Q: What does DFT-r2SCAN give for Al15Ge16VO48 in P312, trigonal?
A: The energy of formation is -2.44 eV/atom.

Task: estimate the DFT-r2SCAN result for Sc8OsV7O32 in I-4, tetragonal.
Answer: energy of formation -2.96 eV/atom